Computed values

PBEsol with a finer k-mesh on r²SCAN+rVV10 geometries gives a shorted capacitor of polar (Pca21) ZrO2 (001) between Pt(110) electrodes (8 cation planes thick, fcc Pt strained to fit the film, abrupt single-domain model, polarization counted from cubic fluorite, polarized from bottom to top, with one O moved from the film's outermost layer into the electrode at the bottom interface, one per 80 Å², neutral cell) (remark: the same calculation in r2SCAN+rVV10 missed its lab check; the electrode is strained by up to 5.3%; an electrode reconstructed; the defect may be spread over several sites) an energy to remove that O from the film and insert it into the electrode of 3.22 eV.